Simulation summary

Calculations on an O atom (bonded to 1 In, 1 Ga and 2 Zn; 3.42 Å from the defect) at an O vacancy holding one H (charge -1; as H on metal; the missing O was bonded to 2 Ga and 1 Zn; nearest metals Ga at 1.8 Å, Zn at 2.0 Å, Ga at 2.4 Å, Zn at 2.5 Å and Zn at 3.1 Å) in amorphous multicomponent oxide with In, Ga and Zn cations in a mole ratio of 1:3:6 with r2SCAN meta-GGA (remark: such values missed their lab check; a learned potential made the glass; it may ionize in a larger cell; metals trap two of the electrons, and in HSE06 such forms are almost never as stable as charge +1) yield a NQCC C_Q for ¹⁷O of -2.48 MHz and an EFG asymmetry parameter η of 0.70. Calculations on a Si atom (bonded to 2 C and 2 Cl) of intact adsorbed SiMe2Cl2 on adsorbate-free Si(100) with buckled Si-Si dimers in a p(2×2) arrangement (coverage 0.85 per nm²) with PBEsol ΔSCF on r2SCAN+rVV10 geometries (remark: not checked against measurements; at best metastable, as a reacted form is lower; less sure, as electrons probably drifted into a level that the hole pulls down) yield a core-level Si 2p3/2 binding-energy shift (relative to Si bonded to 2 C and 2 Cl in gaseous SiMe2Cl2) of -0.46 eV. Calculations on a freestanding 1.91-nm-thick (100)-oriented thin film of titanium nitride TiN (space group Fm3̄m) (9 atomic layers) with r2SCAN meta-GGA (remark: not checked against measurements) yield a formation energy per atom relative to the parent bulk crystal at 0 K of 0.092 eV atom⁻¹ and an effective surface energy γ_eff at 0 K (excess energy per nominal area) of 1.47 J m⁻². Calculations on rutile-phase TiO₂ containing 1 Al in place of Ti and 1 Cl in place of O per 16 formula units (lowest arrangement found, stress-free, space group Cm, the ideal rutile cell's axes a ≤ b) with DFT-LDA (remark: not checked against measurements; the rutile cell can't hold a distortion that may lower it; the cell is polar, so this may be a frozen ferroelectric's response; undoped rutile TiO2 comes out much too soft; includes local shifts around the defects) yield an ionic polarisation using formal charges of 5.2 μC cm⁻². With ωB97M(2) with measured sublimation enthalpies, we obtain for the reaction Rh(CH2CHCH2)(CO)2(g) + 17/2 O3(g) → Rh(s) + 3 CO2(g) + 2 CO(g) + 17/2 O2(g) + 5/2 H2O(g) (remark: the same calculation in ωB97M-V missed its lab check) a change in enthalpy on reaction, ΔH, at 298 K of -33.93 eV. With HSE06 hybrid DFT, we obtain for N on O's site in a stack of monoclinic HfO₂(010) between TiN(001) electrodes (7.0 Å from the electrode's outer plane at interface 1, in the monoclinic HfO2, at a site bonded to 3 Hf, 9.4×10¹³ per cm²) (remark: one site in one model) a charge state at the electrode Fermi level of -1 e, a defect-induced gain in Bader electrons of the electrode of -0.54, a N–Hf bond length, the shortest bond of the N atom of 2.08 Å and a QTAIM atomic charge of N of -1.78 e. Calculations on Ar on Al's site in CuAl2 (space group I4/mcm) with r2SCAN + defect scattering theory (remark: not checked against measurements) yield a direction-averaged residual resistivity per atomic percent in the dilute limit of 13.4 μΩ cm per at.%, an a-axis residual resistivity per atomic percent in the dilute limit of 14.4 μΩ cm per at.% and a Δρ_0,c per at.% in the dilute limit of 11.4 μΩ cm per at.%. Calculations on an O atom (bonded to 4 In; 3.75 Å from the defect) at an O vacancy (charge +2; the missing O was bonded to 4 In; nearest metals In at 2.2 Å, In at 2.5 Å, In at 2.6 Å, In at 2.6 Å and In at 3.7 Å) in amorphous multicomponent oxide with In, Ga and Zn cations in a mole ratio of 10:1:1 with r2SCAN meta-GGA (remark: not checked against measurements; a learned potential made the glass; without the cell's charged background, about 0.2 eV higher per unit of positive charge; with the core hole its sign may differ) yield an O 1s XPS binding energy shift (initial-state approximation) referenced to the mean of all O sites in the defect-free film of 0.21 eV and an initial-state O 1s core-level binding energy shift relative to the same atom in the defect-free structure of 0.08 eV. With r2SCAN meta-GGA, we obtain for a Be–C defect pair (Be_Ga–C_O) in β-Ga₂O₃ (space group C2/m) (charge +3, at a 6-fold site of Ga and a 4-fold site of O, C1 but nearly Cs symmetry, local vibrational mode: the 3rd highest of 3, mainly a stretch of O-Be) a fractional contribution of the defect's beryllium atom to the kinetic energy of the mode of 0.63 and a fractional contribution to the kinetic energy of the mode from one oxygen atom located 1.56 Å from the defect beryllium of 0.28. With rev-vdW-DF2, we obtain for the Ga_Sc defect 0.2 Å beneath the Al/Sc-terminated (111) surface of Al₃Sc a Ga height above the topmost atoms of the clean surface of 0.38 Å, a Δr(Ga) relative to the lattice site of 0.62 Å, a distance from the gallium atom to its nearest aluminum neighbor of 2.90 Å, a QTAIM charge of Ga of -0.31 e and a max. host atom displacement of 0.12 Å. With r2SCAN+rVV10, we obtain for the reaction benzotriazole → C6H5N3* (with its ring open) on bare Cu(111) surface (0.88 nm² cell) (remark: not checked against measurements) an E(adsorbed products) − E(separated reactants) of -0.84 eV. With HSE06 on r2SCAN geometries, we obtain for an O atom (bonded to 2 In and 2 Ga; 3.51 Å from the defect) at interstitial H (charge +1; as a hydroxyl; nearest metals Ga at 2.4 Å, Ga at 2.4 Å, In at 2.9 Å, In at 3.1 Å and Ga at 3.1 Å) in amorphous In-Ga-Zn oxide (In:Ga:Zn = 2:2:1) (remark: such values missed their lab check; a learned potential made the glass) a NQCC C_Q for ¹⁷O of 3.69 MHz. Calculations on the CH₂CH₂I + O → CH₂ICH + OH reaction with all species adsorbed on Mo(110) with rev-vdW-DF2 (remark: this method missed its lab check; only an estimate, as no saddle converged; a reactant or product has no intact minimum) yield an activation energy E_a (reference: reactants adsorbed separately) of 0.58 eV. With transition-state theory on rev-vdW-DF2//r2SCAN+rVV10, we obtain for the reaction O-H* + RuO4 → O-RuO3(OH)* at a full inhibitor layer of butanoic acid (bound by nPrCOOH + OH* → C4H7O2* + H2O; 3.4 per nm²), less one molecule per cell, on amorphous SiO2 with 4.1 OH per nm² (1.45 nm² cell, gas at 10 Pa) (remark: not checked against measurements; one patch of a glass that a learned potential made; the product can fall back, so it assumes a further step that takes 1 s; the slab has a lower form; with estimated vibrations) a log10 of the net rate per site in s⁻¹ at 150 °C, for this reaction in the absence of competing ones of -21.9, a log10 of the net rate per site in s⁻¹ at 250 °C, for this reaction in the absence of competing ones of -20.1 and a log10 of the net rate per site in s⁻¹ at 350 °C, for this reaction in the absence of competing ones of -18.8. Calculations on a substrate-free ZrO₂ film with a thickness of 8 cation layers, cut parallel to the (011) plane of the polar Pca21 crystal (polar axis c, with 3 NH3 taken up on each face per 38 Å² cell) with r2SCAN on r2SCAN+rVV10 geometries (remark: not checked against measurements; it may have no barrier to the lower form; some molecules are loosely bound and turn easily; sensitive to the arrangement of H; only metastable) yield a vacuum level difference between the polar faces (positive minus negative) of -0.82 eV. Calculations on the 96 O atoms in a-InGaZnO₄ (defect-free, quenched sample 4) with r2SCAN meta-GGA (remark: such values missed their lab check; a learned potential made the glass) yield a site-averaged absolute value of C_Q for ¹⁷O (all O sites) of 3.66 MHz, an average absolute ¹⁷O NQCC (C_Q) across the 54 sites bonded to 3 metal cations of 4.62 MHz and an average absolute ¹⁷O NQCC (C_Q) across the 42 sites bonded to 4 metal cations of 2.41 MHz. With PBEsol (partly with r2SCAN force constants) + T-matrix and Boltzmann transport, we obtain for Si-site Sc in 3C-SiC (charge -1, no free-carrier scattering) (remark: the same calculation in r2SCAN missed its lab check on dopants that give free carriers; the defect's scattering is probably a little low; may not be converged in the phonon mesh; from a small supercell, whose images affect the defect strongly) a defect density threshold for 10% suppression of κ_ph at T = 300 K of 4.1e+18 cm^-3 and a defect density threshold for 50% suppression of κ_ph at T = 300 K of 9.3e+19 cm^-3. With optB88-vdW//rev-vdW-DF2, we obtain for the reaction cyclo[CH(Si)CHCHCHCH]* → (Cp)* + Si* on Si-terminated CoSi2(111) (remark: the same calculation in rev-vdW-DF2 missed its lab check) an activation energy (E_a) relative to the adsorbed reactant state of 0.52 eV. With r2SCAN+rVV10, we obtain for rs-MgO (16-f.u. supercell, 2 Mg replaced with Be) (one quasi-random cell, (001) film at 0% biaxial strain, space group Cm, pseudocubic axes a ≤ b) (remark: this method missed its lab check; r2SCAN+rVV10 missed a lab check of how strain shifts anatase's soft mode) a soft-mode frequency ω_s in the a direction of 459 cm⁻¹, a b-axis soft-mode frequency of 409 cm⁻¹, a soft-mode frequency (E ∥ c) of 459 cm⁻¹, a proportion of the ionic dielectric response along a arising from the soft phonon of 0.13, a soft-mode fraction of the ionic dielectric constant along b of 0.38 and a soft-mode fraction of the ionic dielectric tensor component ε_ion,cc of 0.12. Calculations on the oxidation of the Ge–Si bond in Ge(OSiH₃)(SiH₃)₂-SiH₃ (a cluster model of native-oxide-covered SiGe) by aqueous H₂O₂ (3 further explicit waters, etchant at 1 mol/L, multistep oxidation) with ωB97M-V/C-PCM//B3LYP-D4 (remark: this method missed its lab check; the change with temperature is unreliable; ωB97M-V's barriers for Ge and SiGe are far above those from measured etch rates) yield a log10 of the reaction rate per bond in 1/s from the Eyring equation at 80 °C with 1 M etchant of -4.8. With r2SCAN meta-GGA, we obtain for wurtzite ZnO with La on 12.5% of the cation sites and compensating vacancies on 6.25% of the cation sites (stress-free, one quasi-random Zn39La6O48 cell, single domain) (remark: not checked against measurements) a piezoelectric constant e33 of 1.30 C/m², a piezoelectric constant e31 of -0.47 C/m², a piezoelectric constant e15 of -0.55 C/m² and an effective e31 of a clamped film of -1.16 C/m². With rev-vdW-DF2, we obtain for SiH2 adsorbed on Si-terminated ZrSi2(021) (axes c < a < b) a net QTAIM charge on the adsorbate of -0.27 e, an adsorbate-induced work function change, one adsorbate per 0.92 nm² of -0.29 eV and a largest harmonic frequency of the adsorbed species of 2126 cm⁻¹. With a collision-limit estimate on ωB97M(2)//PBE0-D3(BJ), we obtain for the gas-phase reaction Mg(NiPr2)2 → Mg(NiPr2) + NiPr2 (remark: not checked against measurements) an upper limit of log10 k∞ (k∞ in s⁻¹) at 200 °C of -13.0, an upper limit of log10 k∞ (k∞ in s⁻¹) at 300 °C of -7.1 and an upper limit of log10 k∞ (k∞ in s⁻¹) at 400 °C of -3.0. Calculations on thermal ALD of RuSi using Ru₃(CO)₁₂ followed by SiHCl₃ and then H₂ on Ru/Si-terminated CsCl-type RuSi(110) (doses: 10 Pa for 2 s then 100 Pa for 10 s then 100 Pa for 10 s, with 5 s purges) with a mean-field microkinetic model on RPBE//rev-vdW-DF2 (worse than guessing on published processes) (remark: this model missed its lab check; growth from the precursor alone may be false; the model has no sink for the precursor's carbon, so any that stays limits growth; unlimited, CVD-like growth from an endless supply of gas, off the film's composition) yield a net Ru deposition per ALD cycle at 100 °C of 12 atoms/nm², a net Si deposition per ALD cycle at 100 °C of 0.00 atoms/nm², a net Ru deposition per ALD cycle at 200 °C of 5500 atoms/nm², a net Si deposition per ALD cycle at 200 °C of 0.00 atoms/nm², a net Ru deposition per ALD cycle at 300 °C of 150000 atoms/nm² and a net Si deposition per ALD cycle at 300 °C of 0.045 atoms/nm².